Computed values

Task: estimate the HSE06 on r2SCAN geometries result for an H atom (neighbours In at 1.79 Å (which has 4 O), In at 2.14 Å (5 O); nearest O at 2.62 and 2.77 Å) at an O vacancy holding two H (charge +1; as two H on metals; the missing O was bonded to 2 In and 2 Zn; nearest metals In at 2.0 Å, In at 2.2 Å, Zn at 2.2 Å, Zn at 2.3 Å and Ga at 3.4 Å) in low-density a-InGaZnO4 model with ρ = 5.24 g·cm⁻³ (remark: a learned potential made the glass; this form is never the stable one in HSE06).
Answer: ¹H isotropic hyperfine parameter a 4.2 MHz, ¹H HFCC (smallest-magnitude principal component) 2.1 MHz, ¹H A-tensor principal value (middle by absolute value) 2.7 MHz and A_max(¹H) (hyperfine principal value of largest magnitude) 7.6 MHz